Calculated properties

hybrid DFT (HSE06) predicts that an O vacancy decorated with NH near the interface of amorphous Al2O3 on amorphous InGaZnO4 (within non-crystalline InGaZnO4, 1.5 Å from interface no. 1) (remark: one site in one model; the passivant doesn't stay bonded at the defect; this method missed its lab check) has an isotropic N-14 hyperfine coupling of the atom with the most spin (charge state +5) of 41.4 MHz.